Task: estimate the LAK on r²SCAN geometries result for an O atom (bonded to 1 Ga and 2 Zn; 2.95 Å from the defect) at interstitial H (charge -1; as H on metal; nearest metals Zn at 1.6 Å, Zn at 1.7 Å, Zn at 2.9 Å, Zn at 3.1 Å and In at 3.3 Å) in a-InGaZnO4 (low density, 5.53 g/cc) (remark: such values missed their lab check; a learned potential made the glass; usually not the lowest form at this charge).
Answer: ¹⁷O quadrupole coupling constant (C_Q) 5.45 MHz